Computed values

[DFT (r2SCAN)] Pr-Pd-Pt compound Pr3PdPt8 (space group R3m): E_form = -0.96 eV/atom
[hybrid DFT (HSE06)] fergusonite PrNbO4: E_form = -3.22 eV/atom
[DFT (r2SCAN)] vanadium nitride V3N2 (space group R-3c): E_form = -1.15 eV/atom
[r2SCAN+U] calcium vanadium oxide CaV3O8 (space group C2/m): E_form = -2.62 eV/atom